formula; symmetry; method; states at Fermi level with spin-orbit coupling [per eV per atom]
TiNbAuGa; Pmmm; DFT (r2SCAN); 0.56